Relaxed structures from a DFT study of these cases:
- a 2-atom Sn cluster on bare RuO2(110)
- a single Sn adatom on bare RuO2(110)
- a 3-atom Sn cluster on bare RuO2(110)
- a 4-atom Sn cluster on bare RuO2(110)
- a 5-atom Sn cluster on bare RuO2(110)
- a 6-atom Sn cluster on bare RuO2(110)

They can include metastable forms and reference structures, such as a clean host or a free molecule. Learned potentials proposed many of the starting structures, and made any amorphous part.

A slab (O72Ru36Sn, net moment 3.5 μB), relaxed in PBEsol with the first 36 atoms held:
109
Lattice="11.253 0 0 -4.1649 10.4539 0 0 0 27.3" pbc="T T F"
O 0 0 2
O 8.684 1.742 2
O 6.114 3.484 2
O 3.544 5.227 2
O 0.975 6.969 2
O -1.595 8.711 2
O 2.367 0.725 3.229
Ru 4.342 0.871 3.229
Ru 9.968 0.871 3.229
O 6.316 1.017 3.229
O -0.202 2.467 3.229
Ru 1.772 2.613 3.229
Ru 7.399 2.613 3.229
O 3.747 2.759 3.229
O 8.481 4.21 3.229
Ru -0.797 4.356 3.229
Ru 4.829 4.356 3.229
O 1.177 4.502 3.229
O 5.912 5.952 3.229
Ru 2.259 6.098 3.229
Ru 7.886 6.098 3.229
O -1.393 6.244 3.229
O 3.342 7.694 3.229
Ru -0.31 7.84 3.229
Ru 5.316 7.84 3.229
O 7.291 7.986 3.229
O 0.772 9.437 3.229
Ru -2.88 9.582 3.229
Ru 2.747 9.582 3.229
O 4.721 9.728 3.229
O 0 0 4.457
O 8.684 1.742 4.457
O 6.114 3.484 4.457
O 3.544 5.227 4.457
O 0.975 6.969 4.457
O -1.595 8.711 4.457
O 4.337 0.868 5.11
O 1.769 2.609 5.112
O -0.8 4.351 5.112
O 7.885 6.092 5.11
O 5.316 7.836 5.108
O 2.743 9.581 5.108
Ru 5.622 -0.001 6.314
Ru 3.052 1.739 6.322
Ru 0.485 3.481 6.321
Ru 9.17 5.221 6.322
Ru 6.602 6.965 6.314
Ru 4.027 8.705 6.313
O 1.964 0.13 6.389
O 6.71 1.603 6.377
Ru 8.68 1.736 6.398
O -0.604 1.875 6.383
O 4.142 3.342 6.368
Ru 6.108 3.481 6.403
O 8.078 3.615 6.389
O 1.571 5.083 6.366
Ru 3.541 5.218 6.385
O 5.511 5.36 6.372
O -0.997 6.827 6.368
Ru 0.968 6.963 6.385
O 2.938 7.099 6.373
O 7.689 8.568 6.377
Ru -1.596 8.705 6.403
O 0.37 8.845 6.372
O 5.116 10.311 6.369
Ru 7.084 10.448 6.398
O 4.339 0.867 7.535
O 1.778 2.623 7.542
O -0.79 4.365 7.542
O 7.884 6.094 7.535
O 5.312 7.834 7.526
O 2.743 9.576 7.526
O 8.669 1.722 8.323
O 6.092 3.464 8.347
O 3.549 5.187 8.303
O 0.936 6.959 8.304
O -1.606 8.684 8.347
O 7.075 10.433 8.323
Ru 4.331 0.839 9.402
Ru 1.756 2.563 9.409
Ru -0.838 4.322 9.409
Ru 7.86 6.076 9.402
Ru 5.315 7.826 9.394
Ru 2.735 9.576 9.394
O 2.371 0.718 9.525
O 8.473 4.21 9.525
Ru 2.299 6.156 9.478
O 3.36 7.721 9.46
Ru 9.954 0.85 9.629
O 6.285 0.976 9.574
O -0.201 2.47 9.562
Ru 7.392 2.586 9.613
O 3.711 2.706 9.58
Ru 4.807 4.327 9.613
O 5.892 5.953 9.557
O -1.429 6.191 9.58
Ru -0.329 7.809 9.613
O 7.264 7.942 9.574
O 0.781 9.419 9.557
Ru -2.903 9.566 9.613
O 4.692 9.686 9.556
O 1.16 4.477 9.722
O 8.675 1.725 10.722
O 6.096 3.457 10.671
O -1.615 8.684 10.671
O 7.076 10.44 10.722
O 3.469 5.247 10.865
O 1.021 6.906 10.865
Sn 1.628 5.166 11.926

A slab (O72Ru36Sn, net moment 3.5 μB), relaxed in PBEsol with the first 36 atoms held:
109
Lattice="11.253 0 0 -4.1649 10.4539 0 0 0 27.3" pbc="T T F"
O 0 0 2
O 8.684 1.742 2
O 6.114 3.484 2
O 3.544 5.227 2
O 0.975 6.969 2
O -1.595 8.711 2
O 2.367 0.725 3.229
Ru 4.342 0.871 3.229
Ru 9.968 0.871 3.229
O 6.316 1.017 3.229
O -0.202 2.467 3.229
Ru 1.772 2.613 3.229
Ru 7.399 2.613 3.229
O 3.747 2.759 3.229
O 8.481 4.21 3.229
Ru -0.797 4.356 3.229
Ru 4.829 4.356 3.229
O 1.177 4.502 3.229
O 5.912 5.952 3.229
Ru 2.259 6.098 3.229
Ru 7.886 6.098 3.229
O -1.393 6.244 3.229
O 3.342 7.694 3.229
Ru -0.31 7.84 3.229
Ru 5.316 7.84 3.229
O 7.291 7.986 3.229
O 0.772 9.437 3.229
Ru -2.88 9.582 3.229
Ru 2.747 9.582 3.229
O 4.721 9.728 3.229
O 0 0 4.457
O 8.684 1.742 4.457
O 6.114 3.484 4.457
O 3.544 5.227 4.457
O 0.975 6.969 4.457
O -1.595 8.711 4.457
O 4.342 0.866 5.11
O 1.773 2.61 5.109
O -0.801 4.354 5.109
O 7.881 6.096 5.11
O 5.314 7.837 5.111
O 2.744 9.579 5.111
Ru 3.059 1.739 6.315
Ru 0.484 3.479 6.314
Ru 9.167 5.227 6.315
Ru 6.596 6.967 6.322
Ru 4.03 8.709 6.323
Ru 1.461 10.449 6.322
O 1.969 0.134 6.372
O 6.712 1.601 6.366
Ru 8.677 1.738 6.385
O -0.605 1.874 6.371
O 4.146 3.343 6.379
Ru 6.114 3.479 6.404
O 8.079 3.62 6.372
O 1.573 5.085 6.367
Ru 3.541 5.223 6.399
O 5.509 5.358 6.384
O -0.998 6.83 6.379
Ru 0.972 6.964 6.399
O 2.941 7.103 6.383
O 7.687 8.57 6.367
Ru -1.599 8.709 6.404
O 0.37 8.843 6.385
O 5.117 10.312 6.368
Ru 7.087 10.446 6.385
O 4.339 0.867 7.537
O 1.767 2.607 7.528
O -0.801 4.349 7.528
O 7.884 6.094 7.537
O 5.32 7.85 7.542
O 2.754 9.589 7.542
O 8.647 1.74 8.302
O 6.106 3.463 8.346
O 3.533 5.21 8.324
O 0.963 6.953 8.325
O -1.612 8.695 8.346
O 7.101 10.419 8.302
Ru 4.315 0.853 9.405
Ru 1.772 2.603 9.396
Ru -0.806 4.351 9.396
Ru 7.879 6.066 9.405
Ru 5.308 7.79 9.41
Ru 2.703 9.556 9.41
Ru 10.008 0.93 9.476
O -0.183 2.495 9.465
O 5.918 5.945 9.531
O 0.764 9.44 9.53
O 2.348 0.731 9.566
O 6.279 0.967 9.578
Ru 7.382 2.582 9.613
O 3.72 2.719 9.57
O 8.494 4.194 9.566
Ru 4.809 4.34 9.614
O 1.151 4.463 9.558
Ru 2.249 6.082 9.631
O -1.42 6.204 9.569
O 3.347 7.702 9.565
Ru -0.317 7.815 9.614
O 7.258 7.933 9.58
Ru -2.902 9.555 9.613
O 4.707 9.708 9.682
O 6.095 3.456 10.674
O 3.533 5.215 10.725
O 0.968 6.954 10.725
O -1.615 8.683 10.674
O 11.168 0.008 10.86
O 8.723 1.666 10.861
Sn 5.143 10.35 11.898

A slab (O72Ru36Sn, net moment 5.5 μB), relaxed in PBEsol with the first 36 atoms held:
109
Lattice="11.253 0 0 -4.1649 10.4539 0 0 0 27.3" pbc="T T F"
O 0 0 2
O 8.684 1.742 2
O 6.114 3.484 2
O 3.544 5.227 2
O 0.975 6.969 2
O -1.595 8.711 2
O 2.367 0.725 3.229
Ru 4.342 0.871 3.229
Ru 9.968 0.871 3.229
O 6.316 1.017 3.229
O -0.202 2.467 3.229
Ru 1.772 2.613 3.229
Ru 7.399 2.613 3.229
O 3.747 2.759 3.229
O 8.481 4.21 3.229
Ru -0.797 4.356 3.229
Ru 4.829 4.356 3.229
O 1.177 4.502 3.229
O 5.912 5.952 3.229
Ru 2.259 6.098 3.229
Ru 7.886 6.098 3.229
O -1.393 6.244 3.229
O 3.342 7.694 3.229
Ru -0.31 7.84 3.229
Ru 5.316 7.84 3.229
O 7.291 7.986 3.229
O 0.772 9.437 3.229
Ru -2.88 9.582 3.229
Ru 2.747 9.582 3.229
O 4.721 9.728 3.229
O 0 0 4.457
O 8.684 1.742 4.457
O 6.114 3.484 4.457
O 3.544 5.227 4.457
O 0.975 6.969 4.457
O -1.595 8.711 4.457
O 4.342 0.867 5.11
O 1.773 2.61 5.108
O -0.801 4.355 5.108
O 7.882 6.097 5.11
O 5.314 7.838 5.111
O 2.745 9.579 5.111
Ru 3.059 1.739 6.314
Ru 0.484 3.479 6.312
Ru 9.167 5.227 6.314
Ru 6.597 6.966 6.321
Ru 4.03 8.709 6.321
Ru 1.461 10.448 6.321
O 1.968 0.133 6.369
O 6.713 1.601 6.369
Ru 8.677 1.738 6.388
O -0.604 1.874 6.372
O 4.146 3.343 6.377
Ru 6.113 3.479 6.406
O 8.079 3.62 6.369
O 1.573 5.085 6.369
Ru 3.54 5.223 6.4
O 5.508 5.358 6.388
O -0.997 6.831 6.376
Ru 0.973 6.963 6.4
O 2.941 7.103 6.38
O 7.687 8.571 6.369
Ru -1.599 8.709 6.406
O 0.37 8.842 6.388
O 5.117 10.312 6.366
Ru 7.087 10.446 6.388
O 4.34 0.868 7.535
O 1.768 2.608 7.525
O -0.8 4.349 7.525
O 7.884 6.094 7.535
O 5.321 7.85 7.539
O 2.754 9.59 7.539
O 8.645 1.739 8.303
O 6.106 3.461 8.347
O 3.533 5.211 8.324
O 0.964 6.953 8.324
O -1.613 8.695 8.347
O 7.1 10.417 8.303
Ru 4.314 0.852 9.404
Ru 1.77 2.603 9.394
Ru -0.806 4.35 9.394
Ru 7.878 6.065 9.404
Ru 5.306 7.791 9.409
Ru 2.705 9.555 9.409
Ru 10.008 0.93 9.477
O -0.183 2.495 9.463
O 5.919 5.946 9.53
O 0.764 9.441 9.53
O 2.349 0.731 9.559
O 6.277 0.967 9.572
Ru 7.384 2.58 9.614
O 3.72 2.717 9.569
O 8.493 4.195 9.559
Ru 4.81 4.341 9.612
O 1.151 4.463 9.556
Ru 2.249 6.082 9.635
O -1.421 6.203 9.569
O 3.348 7.703 9.567
Ru -0.317 7.816 9.612
O 7.259 7.93 9.572
Ru -2.905 9.556 9.614
O 4.709 9.711 9.659
O 6.095 3.453 10.668
O 3.533 5.215 10.724
O 0.968 6.954 10.724
O -1.616 8.683 10.668
O 11.166 0.004 10.863
O 8.72 1.663 10.863
Sn 5.136 10.339 11.884

A slab (O72Ru36Sn, net moment 5.5 μB), relaxed in PBEsol with the first 36 atoms held:
109
Lattice="11.253 0 0 -4.1649 10.4539 0 0 0 27.3" pbc="T T F"
O 0 0 2
O 8.684 1.742 2
O 6.114 3.484 2
O 3.544 5.227 2
O 0.975 6.969 2
O -1.595 8.711 2
O 2.367 0.725 3.229
Ru 4.342 0.871 3.229
Ru 9.968 0.871 3.229
O 6.316 1.017 3.229
O -0.202 2.467 3.229
Ru 1.772 2.613 3.229
Ru 7.399 2.613 3.229
O 3.747 2.759 3.229
O 8.481 4.21 3.229
Ru -0.797 4.356 3.229
Ru 4.829 4.356 3.229
O 1.177 4.502 3.229
O 5.912 5.952 3.229
Ru 2.259 6.098 3.229
Ru 7.886 6.098 3.229
O -1.393 6.244 3.229
O 3.342 7.694 3.229
Ru -0.31 7.84 3.229
Ru 5.316 7.84 3.229
O 7.291 7.986 3.229
O 0.772 9.437 3.229
Ru -2.88 9.582 3.229
Ru 2.747 9.582 3.229
O 4.721 9.728 3.229
O 0 0 4.457
O 8.684 1.742 4.457
O 6.114 3.484 4.457
O 3.544 5.227 4.457
O 0.975 6.969 4.457
O -1.595 8.711 4.457
O 4.338 0.87 5.11
O 1.77 2.611 5.11
O -0.799 4.353 5.11
O 7.886 6.094 5.11
O 5.317 7.837 5.108
O 2.743 9.582 5.108
Ru 5.623 0 6.314
Ru 3.053 1.74 6.321
Ru 0.487 3.483 6.32
Ru 9.17 5.222 6.321
Ru 6.603 6.966 6.314
Ru 4.028 8.705 6.312
O 1.964 0.132 6.387
O 6.712 1.604 6.378
Ru 8.682 1.737 6.401
O -0.603 1.877 6.381
O 4.144 3.344 6.369
Ru 6.11 3.482 6.407
O 8.08 3.615 6.388
O 1.573 5.085 6.368
Ru 3.543 5.219 6.389
O 5.513 5.36 6.371
O -0.996 6.829 6.369
Ru 0.968 6.965 6.389
O 2.94 7.101 6.373
O 7.69 8.571 6.378
Ru -1.596 8.707 6.407
O 0.37 8.847 6.371
O 5.117 10.312 6.369
Ru 7.084 10.45 6.401
O 4.34 0.868 7.535
O 1.776 2.623 7.538
O -0.79 4.363 7.539
O 7.884 6.094 7.535
O 5.312 7.835 7.526
O 2.744 9.576 7.526
O 8.674 1.726 8.324
O 6.097 3.468 8.347
O 3.557 5.19 8.303
O 0.936 6.967 8.304
O -1.604 8.689 8.347
O 7.077 10.439 8.324
Ru 4.334 0.839 9.405
Ru 1.763 2.565 9.408
Ru -0.838 4.329 9.408
Ru 7.859 6.079 9.405
Ru 5.314 7.83 9.395
Ru 2.739 9.577 9.395
O 2.374 0.72 9.53
O 8.474 4.214 9.53
Ru 2.299 6.155 9.477
O 3.36 7.721 9.463
Ru 9.958 0.856 9.636
O 6.288 0.976 9.569
O -0.196 2.477 9.568
Ru 7.393 2.59 9.611
O 3.715 2.704 9.572
Ru 4.805 4.33 9.614
O 5.895 5.958 9.559
O -1.433 6.194 9.572
Ru -0.325 7.809 9.613
O 7.264 7.945 9.569
O 0.784 9.423 9.559
Ru -2.899 9.568 9.612
O 4.695 9.69 9.558
O 1.165 4.484 9.652
O 8.678 1.727 10.725
O 6.092 3.456 10.668
O -1.613 8.681 10.669
O 7.076 10.443 10.725
O 3.459 5.23 10.863
O 1.01 6.891 10.863
Sn 1.596 5.119 11.886

A slab (O72Ru36Sn, net moment 9.1 μB), relaxed in r2SCAN+rVV10 with the first 36 atoms held:
109
Lattice="11.253 0 0 -4.1649 10.4539 0 0 0 27.3" pbc="T T F"
O 0 0 2
O 8.684 1.742 2
O 6.114 3.484 2
O 3.544 5.227 2
O 0.975 6.969 2
O -1.595 8.711 2
O 2.367 0.725 3.229
Ru 4.342 0.871 3.229
Ru 9.968 0.871 3.229
O 6.316 1.017 3.229
O -0.202 2.467 3.229
Ru 1.772 2.613 3.229
Ru 7.399 2.613 3.229
O 3.747 2.759 3.229
O 8.481 4.21 3.229
Ru -0.797 4.356 3.229
Ru 4.829 4.356 3.229
O 1.177 4.502 3.229
O 5.912 5.952 3.229
Ru 2.259 6.098 3.229
Ru 7.886 6.098 3.229
O -1.393 6.244 3.229
O 3.342 7.694 3.229
Ru -0.31 7.84 3.229
Ru 5.316 7.84 3.229
O 7.291 7.986 3.229
O 0.772 9.437 3.229
Ru -2.88 9.582 3.229
Ru 2.747 9.582 3.229
O 4.721 9.728 3.229
O 0 0 4.457
O 8.684 1.742 4.457
O 6.114 3.484 4.457
O 3.544 5.227 4.457
O 0.975 6.969 4.457
O -1.595 8.711 4.457
O 4.335 0.866 5.104
O 1.769 2.61 5.104
O -0.799 4.351 5.104
O 7.884 6.09 5.104
O 5.315 7.834 5.102
O 2.742 9.579 5.102
Ru 3.054 1.741 6.334
Ru 0.484 3.48 6.331
Ru 9.171 5.224 6.335
Ru 6.601 6.965 6.328
Ru 4.027 8.704 6.326
Ru 1.458 10.452 6.328
O 1.97 0.143 6.398
O 6.707 1.593 6.384
Ru 8.682 1.736 6.419
O -0.597 1.884 6.383
O 4.139 3.333 6.375
Ru 6.111 3.481 6.425
O 8.088 3.625 6.398
O 1.566 5.075 6.372
Ru 3.542 5.218 6.405
O 5.518 5.368 6.382
O -1.004 6.821 6.375
Ru 0.967 6.964 6.405
O 2.945 7.109 6.382
O 7.682 8.562 6.384
Ru -1.597 8.707 6.425
O 0.375 8.855 6.382
O 5.109 10.301 6.369
Ru 7.083 10.449 6.418
O 4.34 0.869 7.572
O 1.778 2.628 7.578
O -0.786 4.366 7.578
O 7.885 6.096 7.572
O 5.315 7.837 7.561
O 2.744 9.581 7.561
O 8.682 1.717 8.345
O 3.54 5.195 8.321
O 0.947 6.953 8.321
O 7.066 10.442 8.345
O 6.099 3.466 8.374
O -1.607 8.691 8.374
Ru 4.332 0.85 9.428
Ru 1.757 2.574 9.432
Ru -0.828 4.327 9.432
Ru 7.87 6.081 9.428
Ru 5.32 7.826 9.416
Ru 2.732 9.581 9.416
Ru 2.298 6.155 9.5
O 3.355 7.713 9.502
O 2.36 0.728 9.595
O 6.294 0.98 9.629
O -0.203 2.466 9.619
O 3.726 2.724 9.628
O 8.487 4.204 9.595
Ru 4.827 4.324 9.643
O 5.895 5.943 9.607
O -1.417 6.212 9.629
Ru -0.339 7.826 9.643
O 7.265 7.952 9.629
O 0.77 9.418 9.607
O 4.694 9.689 9.627
Ru 9.954 0.849 9.685
Ru 7.403 2.582 9.671
Ru -2.911 9.574 9.672
O 1.165 4.483 9.834
O 8.693 1.716 10.813
O 6.136 3.453 10.764
O -1.633 8.72 10.764
O 7.061 10.453 10.814
O 3.467 5.268 10.912
O 1.042 6.912 10.912
Sn 1.666 5.222 11.998

A slab (O72Ru36Sn, net moment 7.1 μB), relaxed in RPBE with the first 36 atoms held:
109
Lattice="11.253 0 0 -4.1649 10.4539 0 0 0 27.3" pbc="T T F"
O 0 0 2
O 8.684 1.742 2
O 6.114 3.484 2
O 3.544 5.227 2
O 0.975 6.969 2
O -1.595 8.711 2
O 2.367 0.725 3.229
Ru 4.342 0.871 3.229
Ru 9.968 0.871 3.229
O 6.316 1.017 3.229
O -0.202 2.467 3.229
Ru 1.772 2.613 3.229
Ru 7.399 2.613 3.229
O 3.747 2.759 3.229
O 8.481 4.21 3.229
Ru -0.797 4.356 3.229
Ru 4.829 4.356 3.229
O 1.177 4.502 3.229
O 5.912 5.952 3.229
Ru 2.259 6.098 3.229
Ru 7.886 6.098 3.229
O -1.393 6.244 3.229
O 3.342 7.694 3.229
Ru -0.31 7.84 3.229
Ru 5.316 7.84 3.229
O 7.291 7.986 3.229
O 0.772 9.437 3.229
Ru -2.88 9.582 3.229
Ru 2.747 9.582 3.229
O 4.721 9.728 3.229
O 0 0 4.457
O 8.684 1.742 4.457
O 6.114 3.484 4.457
O 3.544 5.227 4.457
O 0.975 6.969 4.457
O -1.595 8.711 4.457
O 4.336 0.866 5.147
O 1.768 2.607 5.148
O -0.802 4.349 5.148
O 7.884 6.091 5.147
O 5.316 7.835 5.145
O 2.742 9.58 5.145
Ru 5.622 0.001 6.39
O 6.708 1.601 6.447
Ru 3.051 1.738 6.399
O 4.139 3.339 6.431
Ru 0.484 3.48 6.394
O 1.568 5.078 6.423
Ru 9.169 5.22 6.399
O 5.512 5.363 6.446
O -0.999 6.823 6.432
Ru 6.603 6.965 6.39
O 2.941 7.103 6.443
O 7.688 8.566 6.447
Ru 4.027 8.705 6.388
O 0.373 8.847 6.446
O 5.113 10.306 6.435
O 1.965 0.132 6.468
Ru 8.68 1.734 6.479
O -0.602 1.878 6.454
Ru 6.106 3.481 6.484
O 8.079 3.617 6.468
Ru 3.541 5.218 6.455
Ru 0.968 6.962 6.456
Ru -1.595 8.702 6.484
Ru 7.082 10.448 6.479
O 5.315 7.838 7.647
O 2.746 9.581 7.647
O 4.341 0.872 7.657
O 1.781 2.629 7.666
O -0.786 4.37 7.666
O 7.887 6.098 7.657
O 8.669 1.711 8.446
O 3.52 5.184 8.416
O 0.944 6.931 8.417
O 7.064 10.429 8.446
O 6.074 3.465 8.475
O -1.599 8.667 8.475
Ru 5.311 7.82 9.544
Ru 2.73 9.569 9.544
Ru 4.326 0.842 9.556
Ru 1.745 2.573 9.56
Ru -0.825 4.315 9.56
Ru 7.865 6.072 9.556
O 3.351 7.707 9.596
O 2.361 0.72 9.668
O -0.207 2.459 9.736
O 8.479 4.202 9.668
O 5.894 5.952 9.716
Ru 2.287 6.137 9.659
O 0.778 9.42 9.716
Ru 9.949 0.843 9.834
O 6.286 0.98 9.756
Ru 7.389 2.588 9.775
O 3.701 2.713 9.774
Ru 4.792 4.338 9.796
O -1.419 6.185 9.774
Ru -0.313 7.8 9.795
O 7.267 7.945 9.757
Ru -2.9 9.565 9.776
O 4.687 9.678 9.763
O 1.158 4.474 10.042
O 8.685 1.729 10.949
O 6.1 3.483 10.875
O -1.592 8.698 10.875
O 7.076 10.45 10.95
O 3.487 5.307 11.135
O 1.071 6.945 11.133
Sn 1.692 5.261 12.285

A slab (O72Ru36Sn2, net moment 0.3 μB), relaxed in PBEsol with the first 36 atoms held:
110
Lattice="11.253 0 0 -4.1649 10.4539 0 0 0 27.3" pbc="T T F"
O 0 0 2
O 8.684 1.742 2
O 6.114 3.484 2
O 3.544 5.227 2
O 0.975 6.969 2
O -1.595 8.711 2
O 2.367 0.725 3.229
Ru 4.342 0.871 3.229
Ru 9.968 0.871 3.229
O 6.316 1.017 3.229
O -0.202 2.467 3.229
Ru 1.772 2.613 3.229
Ru 7.399 2.613 3.229
O 3.747 2.759 3.229
O 8.481 4.21 3.229
Ru -0.797 4.356 3.229
Ru 4.829 4.356 3.229
O 1.177 4.502 3.229
O 5.912 5.952 3.229
Ru 2.259 6.098 3.229
Ru 7.886 6.098 3.229
O -1.393 6.244 3.229
O 3.342 7.694 3.229
Ru -0.31 7.84 3.229
Ru 5.316 7.84 3.229
O 7.291 7.986 3.229
O 0.772 9.437 3.229
Ru -2.88 9.582 3.229
Ru 2.747 9.582 3.229
O 4.721 9.728 3.229
O 0 0 4.457
O 8.684 1.742 4.457
O 6.114 3.484 4.457
O 3.544 5.227 4.457
O 0.975 6.969 4.457
O -1.595 8.711 4.457
O 4.344 0.872 5.109
O 1.772 2.616 5.109
O -0.797 4.356 5.11
O 7.886 6.096 5.109
O 5.314 7.84 5.109
O 2.747 9.582 5.11
Ru 5.629 0.001 6.318
Ru 3.057 1.742 6.315
Ru 0.488 3.487 6.318
Ru -2.082 5.224 6.318
Ru 6.601 6.969 6.315
Ru 4.029 8.71 6.318
Ru 11.251 0.001 6.387
O 1.969 0.137 6.371
O 6.719 1.605 6.383
Ru 8.689 1.739 6.404
O -0.599 1.881 6.37
O 4.146 3.348 6.374
Ru 6.114 3.484 6.399
O 8.084 3.618 6.384
O 1.574 5.093 6.384
Ru 3.544 5.227 6.399
O 5.513 5.363 6.373
O -0.995 6.83 6.37
Ru 0.97 6.972 6.404
O 2.939 7.106 6.384
O 7.69 8.574 6.371
Ru -1.593 8.71 6.387
O 0.374 8.851 6.37
O 5.119 10.315 6.37
O 4.34 0.869 7.531
O 1.771 2.611 7.532
O -0.797 4.356 7.538
O 7.887 6.1 7.531
O 5.318 7.842 7.531
O 2.747 9.583 7.538
O 11.232 0.014 8.306
O 6.114 3.484 8.323
O 3.544 5.227 8.323
O -1.573 8.698 8.306
O 8.693 1.736 8.354
O 0.966 6.976 8.354
Ru 4.343 0.872 9.396
Ru 1.773 2.615 9.396
Ru -0.797 4.356 9.407
Ru 7.886 6.097 9.395
Ru 5.316 7.84 9.395
Ru 2.747 9.583 9.407
O 2.374 0.735 9.505
O 7.284 7.976 9.5
Ru -2.881 9.581 9.462
Ru 9.96 0.878 9.618
O 6.299 0.992 9.559
O -0.183 2.484 9.566
Ru 7.388 2.621 9.619
O 3.728 2.732 9.556
O 8.498 4.236 9.56
Ru 4.829 4.356 9.625
O 1.161 4.476 9.56
O 5.93 5.98 9.556
Ru 2.271 6.091 9.619
O -1.411 6.229 9.566
O 3.36 7.72 9.56
Ru -0.3 7.835 9.618
O 0.78 9.46 9.566
O 4.714 9.706 9.565
O 8.675 1.748 10.691
O 6.11 3.487 10.726
O 3.548 5.224 10.726
O 0.984 6.964 10.691
O -1.688 8.776 10.897
O -4.07 10.392 10.897
Sn -2.842 9.639 12.345
Sn -2.76 9.771 15.119

A slab (O72Ru36Sn2, net moment 3.7 μB), relaxed in PBEsol with the first 36 atoms held:
110
Lattice="11.253 0 0 -4.1649 10.4539 0 0 0 27.3" pbc="T T F"
O 0 0 2
O 8.684 1.742 2
O 6.114 3.484 2
O 3.544 5.227 2
O 0.975 6.969 2
O -1.595 8.711 2
O 2.367 0.725 3.229
Ru 4.342 0.871 3.229
Ru 9.968 0.871 3.229
O 6.316 1.017 3.229
O -0.202 2.467 3.229
Ru 1.772 2.613 3.229
Ru 7.399 2.613 3.229
O 3.747 2.759 3.229
O 8.481 4.21 3.229
Ru -0.797 4.356 3.229
Ru 4.829 4.356 3.229
O 1.177 4.502 3.229
O 5.912 5.952 3.229
Ru 2.259 6.098 3.229
Ru 7.886 6.098 3.229
O -1.393 6.244 3.229
O 3.342 7.694 3.229
Ru -0.31 7.84 3.229
Ru 5.316 7.84 3.229
O 7.291 7.986 3.229
O 0.772 9.437 3.229
Ru -2.88 9.582 3.229
Ru 2.747 9.582 3.229
O 4.721 9.728 3.229
O 0 0 4.457
O 8.684 1.742 4.457
O 6.114 3.484 4.457
O 3.544 5.227 4.457
O 0.975 6.969 4.457
O -1.595 8.711 4.457
O 4.344 0.868 5.109
O 1.772 2.613 5.107
O -0.799 4.358 5.109
O 7.887 6.098 5.111
O 5.316 7.84 5.107
O 2.745 9.582 5.111
Ru 5.63 0 6.315
Ru 3.058 1.739 6.312
Ru 0.487 3.488 6.313
Ru 9.167 5.226 6.316
Ru 6.592 6.981 6.323
Ru 4.041 8.699 6.323
Ru 11.248 0 6.392
O 1.966 0.138 6.371
O 6.718 1.607 6.383
Ru 8.686 1.74 6.404
O -0.602 1.882 6.369
O 4.146 3.345 6.369
Ru 6.112 3.486 6.404
O 8.08 3.62 6.383
O 1.578 5.088 6.371
Ru 3.549 5.226 6.391
O 5.513 5.369 6.369
O -0.996 6.834 6.375
Ru 0.976 6.967 6.398
O 2.945 7.104 6.371
O 7.687 8.576 6.37
Ru -1.596 8.713 6.398
O 0.376 8.846 6.375
O 5.12 10.312 6.37
O 4.338 0.875 7.534
O 1.772 2.613 7.523
O -0.793 4.351 7.534
O 7.877 6.108 7.524
O 5.316 7.84 7.545
O 2.755 9.572 7.524
O 8.681 1.739 8.336
O 6.116 3.487 8.336
O 3.563 5.229 8.308
O 0.949 6.962 8.326
O -1.57 8.718 8.326
O 7.069 10.451 8.308
Ru 4.334 0.9 9.407
Ru 1.772 2.613 9.388
Ru -0.79 4.327 9.407
Ru 7.912 6.064 9.395
Ru 2.72 9.616 9.395
O 2.383 0.767 9.522
O 6.289 1.005 9.546
O 8.508 4.221 9.546
O 1.161 4.46 9.522
Ru 5.316 7.84 9.545
Ru 9.97 0.84 9.613
O -0.175 2.457 9.565
Ru 7.399 2.613 9.605
O 3.72 2.769 9.564
Ru 4.828 4.386 9.612
Ru 2.225 6.038 9.557
O 5.954 5.973 9.587
O -1.394 6.194 9.569
O 3.307 7.709 9.591
Ru -0.31 7.84 9.609
O 7.326 7.971 9.59
O 0.774 9.486 9.569
Ru -2.846 9.642 9.557
O 4.679 9.708 9.587
O 8.683 1.733 10.669
O 6.114 3.493 10.669
O 0.964 6.946 10.684
O -1.584 8.734 10.685
O 3.594 5.32 10.918
O 7.038 10.36 10.919
Sn 3.743 7.215 11.777
Sn 6.891 8.464 11.777
